Calculated properties

Crystal, Space group, System, Functional, Remark, Ballistic conductance G with a rigid -0.2 eV shift of the Fermi level [G₀], Ballistic conductance G with a rigid -0.1 eV shift of the Fermi level [G₀], Ballistic conductance G with a rigid +0.1 eV shift of the Fermi level [G₀], Ballistic conductance G with a rigid +0.2 eV shift of the Fermi level [G₀]
hexagonal MoP, #187, "isolated [0001] wire in vacuum, 0.48 nm in diameter,, 4 atoms per unit cell, composition Mo2P2, T = 300 K, transport along the wire axis", r²SCAN, not checked against measurements; partly reconstructed from the ideal cut, 0.131, 0.0029, 0.0014, 0.0656